Crystal, Case, Functional, Remark, "Trap energy ET − EV for the +6/+4 transition, with respect to the a-In2O3 valence band [eV]", "Trap energy ET − EV for the +6/0 transition, with respect to the a-In2O3 valence band [eV]", "Trap energy ET − EV for the +4/0 transition, with respect to the a-In2O3 valence band [eV]"
an O vacancy with added NH near the interface of amorphous HfO2 on amorphous In2O3, 5.4 Å into the amorphous HfO2 from interface 1, r2SCAN, one site in one model; the passivant doesn't stay bonded at the defect; includes a wider rearrangement of the stack; an unsure charge correction; its depth differs with its charge; the same calculation in HSE06 missed its lab check, 0.54, 0.62, 0.66